formula	space group	case	functional	result
B19 WIr	Pmma	-1.5% biaxial strain in the (010) plane	r2SCAN meta-GGA	first-shell Ir bond distance (max.) 2.791 Å; (010) out-of-plane strain 0.893 %
Ta₃Ir₅	Amm2	pressure: 3 GPa	r2SCAN meta-GGA	first-shell Ir bond distance (max.) 2.875 Å; relative volume change -0.973 %
IrAl₅	Pmmm	(010) in-plane biaxial strain of +2.4%	r2SCAN meta-GGA	first-shell Ir bond distance (max.) 2.930 Å; (010) out-of-plane strain -2.179 %
AuCd-type MoIr	-	-	DFT (PBEsol)	first-shell Ir bond distance (max.) 2.781 Å